Formula; Symmetry; Case; Method; Volume per atom [Å^3/atom]
HfMn6Sn6; P6/mmm; -0.75% uniaxial strain along [0001]; PET-OMat-S (machine-learned potential); 17.4